Sc$_3$MnGe$_3$ [#62] by DFT (PBE) => ΔH$_f$ -0.7 eV per atom
AgCd$_2$GaO$_4$ [#10] by SCAN (remark: doubtful: it includes the strain energy of another functional's geometry) => ΔH$_f$ -1.2 eV per atom
GdPt$_3$Si [#129] by PBE+U => ΔH$_f$ -0.8 eV per atom
TaSnSe4 [P2/m] by PBE+D3(BJ) => ΔH$_f$ -0.5 eV per atom
PdNiSi [#216] by PET-OMat-S (machine-learned potential) => ΔH$_f$ -0.2 eV per atom
Ba$_2$ZrTiO$_6$ [#38] by DFT (PBEsol) => ΔH$_f$ -3.3 eV per atom
HfZrTi$_2$Si$_4$ [#47] by rSCAN (remark: doubtful: it includes the strain energy of another functional's geometry) => ΔH$_f$ -0.5 eV per atom
ScY2AlO6 [R3] by WC => ΔH$_f$ -3.6 eV per atom
KAgH$_2$O$_2$ [#6] by DFT (PBEsol) => ΔH$_f$ -0.9 eV per atom
TiMoRh$_3$Co$_3$ [#99] by DFT (PBEsol) => ΔH$_f$ -0.3 eV per atom
SnPtS4 [P-3m1] by MACE-MPA-0+D3(BJ) (machine-learned potential) => ΔH$_f$ -0.5 eV per atom
ZrCSi$_2$Te$_8$ [#156] by r2SCAN meta-GGA (remark: doubtful: it includes the strain energy of another functional's geometry) => ΔH$_f$ 0.5 eV per atom